{"compound": "Zr2Al2O7 (amorphous)", "system": "reaction Al-O + NH3 → Al-NH2 + H-O of one molecule with one Al-O bond, for one 1.85 Å Al–O bond chosen for a low-energy transition state, attacked Al bonded to 5 O, leaving O bonded to 1 Al and 3 Zr at 91°, 101° and 110° to that bond", "method": "r²SCAN+rVV10", "remark": "a learned potential made the glass; other bonds change too; the attacked bond doesn't fully break", "zero-point correction to the transition-state energy (relative to the free gas and the empty glass) [eV]": 0.03, "zero-point correction to the reaction energy (from the free gas and the empty glass) [eV]": 0.13}
{"compound": "β-trisilicon tetranitride", "system": "Cr_Si, defect conc. 1E20/cm³, zero charge, 2 unpaired e⁻", "method": "PBEsol (partly with r²SCAN force constants) + T-matrix and Boltzmann transport", "remark": "the same calculation in r2SCAN missed its lab check; leaves out scattering by the defect's spin or reorientation; this method makes the pure crystal's conductivity far too high", "mean phonon-defect scattering rate (2 THz) [ns⁻¹]": 0.74, "mean phonon-defect scattering rate (3 THz) [ns⁻¹]": 8.2, "mean phonon-defect scattering rate (4 THz) [ns⁻¹]": 24, "mean phonon-defect scattering rate (6 THz) [ns⁻¹]": 150, "mean phonon-defect scattering rate (8 THz) [ns⁻¹]": 110, "mean phonon-defect scattering rate (12 THz) [ns⁻¹]": 87}
{"compound": "β-ZrF4(-111)", "system": "reaction Zr(C2H5)* + F* + Zn(C2H5)2(g) → Zr(C2H5)2* + ZnF(C2H5)(g) at a top Zr atom (originally bonded to 6 F), 1.80 nm² cell", "method": "rev-vdW-DF2//r²SCAN+rVV10", "remark": "not checked against measurements", "reaction energy of the ligand's uptake [eV]": 1.61}
{"compound": "α-quartz silicon(IV) oxide", "system": "Li_i, charge 0, spin 1/2, about C1 symmetry, nucleus: O with 2 Si at 1.62 to 1.71 Å, 1.71 Å from the atom with the most spin", "method": "PBEsol on HSE06 geometries", "remark": "this charge is never the stable one; its structure isn't quite that of the measured centre", "isotropic ¹⁷O hyperfine coupling a [MHz]": -108, "axial ¹⁷O hyperfine coupling b (A∥ = a + 2b) [MHz]": -20.7, "quadrupole coupling eQVzz/h of ¹⁷O [MHz]": -3.64, "net spin on the atom (in its Voronoi cell) [electrons]": 0.138}
{"compound": "amorphous In-Ga mixed oxide with a molar In-to-Ga ratio of 1:1", "system": "Ga atom (bonded to 4 O; 2.94 Å from the defect) at interstitial H (charge -1; as a hydroxyl; nearest metals Ga at 2.4 Å, In at 2.6 Å, In at 2.7 Å, Ga at 2.8 Å and Ga at 2.9 Å)", "method": "r2SCAN meta-GGA", "remark": "such values missed their lab check; a learned potential made the glass; the structure isn't a minimum in HSE06; metals trap two of the electrons, and in HSE06 such forms are almost never as stable as charge +1; includes a lasting rearrangement of the glass", "quadrupole coupling C_Q of ⁷¹Ga [MHz]": 16.1, "field-gradient asymmetry η": 0.63}
{"compound": "hydrogen-passivated silicon (001) 2×1 surface at +3.0% strain parallel to the surface", "system": "reaction H* + H* → H2(g) (recombinative desorption) at neighbouring atoms of two dimers in one row (Si-H and Si-H), surface cell area 2.51 nm²", "method": "transition-state theory on RPBE//r²SCAN+rVV10", "remark": "r2SCAN+rVV10 missed its lab check on barriers", "log10 of the rate constant of crossing the barrier in s⁻¹ (400 °C)": -1.7, "log10 of the rate constant of crossing the barrier in s⁻¹ (600 °C)": 1.9, "log10 of the rate constant of crossing the barrier in s⁻¹ (800 °C)": 4.1, "log10 of the rate constant of crossing the barrier in s⁻¹ (1000 °C)": 5.7}
{"compound": "adlayer of NH3 on Al-terminated γ-TiAl(110)", "system": "1.37 nm² surface supercell", "method": "r²SCAN+rVV10//rev-vdW-DF2", "remark": "not checked against measurements; the slab's lower magnetic state isn't used", "mean adsorption energy per adsorbate (negative if bound) (0.7 per nm²) [eV]": -0.99, "mean adsorption energy per adsorbate (negative if bound) (2.9 per nm²) [eV]": -0.81, "mean adsorption energy per adsorbate (negative if bound) (4.4 per nm²) [eV]": -0.67, "mean adsorption energy per adsorbate (negative if bound) (5.8 per nm²) [eV]": -0.55}
{"compound": "single Bi atom on freestanding pristine monolayer GaS", "system": "transition state for permeation through the layer", "method": "r²SCAN+rVV10", "deformation energy of the sheet [eV]": 5.14}
{"compound": "amorphous WO3 with an OH density of 4.1 nm⁻², as a model of native W oxide", "system": "reaction O-[C3H9Si]* + HfCl4 → O-HfCl3* + [C3H9Si]Cl at a full inhibitor layer of (dimethylamino)trimethylsilane (bound by SiMe3(NMe2) + H* → SiC3H9* + C2H7N; 2.7 per nm²), less one molecule per cell,, 1.46 nm² surface unit cell", "method": "rev-vdW-DF2//r²SCAN+rVV10", "remark": "not checked against measurements; one patch of a glass that a learned potential made", "transition-state energy (relative to the separated reactants) [eV]": 1.05, "activation barrier (from the adsorbed state) [eV]": 1.99, "reaction energy (from the separated reactants to the adsorbed products) [eV]": -0.65, "reaction energy (from the separated reactants to the separated products) [eV]": -0.25}
{"compound": "the reaction Al(CH3)3F* + RhF5* → Al(CH3)2F* + Rh(CH3)F5* on Rh(111)", "method": "harmonic transition-state theory on optB88-vdW//rev-vdW-DF2", "remark": "the same calculation in rev-vdW-DF2 missed its lab check on barriers; a bond is so stretched that an adsorbate may be little more than its pieces; a pose with a barely broken bond is lower; only an estimate, as no saddle converged; further bonds break past the saddle", "log10 of the forward rate constant in s⁻¹ (200 °C, per site at unit coverages)": 5.7, "log10 of the forward rate constant in s⁻¹ (300 °C, per site at unit coverages)": 6.8, "log10 of the forward rate constant in s⁻¹ (400 °C, per site at unit coverages)": 7.6}
{"compound": "tetragonal (P42/nmc) Hf0.5Zr0.5O2 doped with 3.12 at.% Te (cation basis)", "system": "no applied stress, one SQS realization with cell contents Zr16Hf15TeO64", "method": "HSE06 hybrid DFT", "remark": "the same calculation in r2SCAN+rVV10 missed its lab check; the tetragonal cell is distorted, and is tetragonal only on average; functionals disagree widely", "mean static permittivity (at fixed strain)": 30.7, "lowest principal static permittivity (at fixed strain)": 19.1, "middle principal static permittivity (at fixed strain)": 35.4, "highest principal static permittivity (at fixed strain)": 37.6}
{"compound": "Mo(110) (bare) vs. AlN(0001) (top Al atoms: 75% NH2, 25% NH3)", "system": "initial uptake of bis(tert-butylimido)bis(dimethylamido)molybdenum with no inhibitor, at 10 Pa precursor", "method": "transition-state theory on rev-vdW-DF2//r²SCAN+rVV10 (no better than guessing on published processes)", "remark": "this method missed its lab check on sticking probabilities; first steps on ideal surfaces, not a film's selectivity; this approach missed its lab check on selectivity; uptake on AlN may be too low; uptake on Mo(110) may be too high", "log10 of the uptake rate on Mo(110) over that on AlN (150 °C)": 16.7, "log10 of the uptake rate on Mo(110) over that on AlN (250 °C)": 15.3, "log10 of the uptake rate on Mo(110) over that on AlN (350 °C)": 14.3}